* Na2TiOS2 in P21/c: r2SCAN nearest neighbours (Ti–O) 1.84 Å, nearest neighbours (Ti–S) 2.23 Å, nearest neighbours (Na–O) 2.46 Å, nearest neighbours (Na–S) 2.81 Å
* KGd(BH4)4 in P21/c: r2SCAN shifted to the HSE06 gap onset of direct absorption at 1 per μm 6.00 eV, calculated onset above band gap 0.16 eV, onset of direct absorption at 10 per μm 6.76 eV, direct absorption at 589 nm 0.00 per μm, efficiency of an ideal solar cell 0.5 μm thick by direct absorption 0.0 %
* SnCrAgSe₄ in Imma, orthorhombic: r2SCAN shifted to the HSE06 gap calculated onset above band gap 0.07 eV, onset of direct absorption at 10 per μm 1.86 eV, direct absorption at 589 nm 19 per μm, efficiency of an ideal solar cell 0.5 μm thick by direct absorption 19.8 %
* CrNdS₃ in Pnma, orthorhombic: r2SCAN mean electron effective mass 0.52 electron masses
* RhAlO₃ in P6₃/mmc, hexagonal: r2SCAN electrons per atom (filled shells, Al 3p) 0.6, band centre from the valence band top (filled shells, Al 3p) -6.11 eV, electrons per atom (filled shells, Rh 4d) 7.3, band centre from the valence band top (filled shells, Rh 4d) -1.89 eV, electrons per atom (filled shells, O 2p) 5.0, band centre from the valence band top (filled shells, O 2p) -4.73 eV
* AgY₂O₄ in I4/mmm, tetragonal: r2SCAN mean Bader basin volume (Y) 12.8 Å³, mean Bader basin volume (Ag) 15.8 Å³, mean Bader basin volume (O) 12.9 Å³
* Sn₂CdAs₂ in R-3m, rhombohedral: r2SCAN+rVV10 (remark: metallic, and in good metals electrons carry most of the heat) bulk over shear modulus 2.21, longitudinal sound speed 3.71 km/s, transverse sound speed 1.97 km/s, mean sound speed 2.20 km/s, Debye temperature 226 K, minimum lattice thermal conductivity 0.51 W/(m K)
* Np₃LaK₄S₈ in R-3m, rhombohedral: r2SCAN+rVV10 field gradient Vzz (La) 5.90 ×10²¹ V/m², field gradient's asymmetry (La) 0.00, quadrupole coupling size (La) 29.4 MHz, highest NQR line (La) 6.30 MHz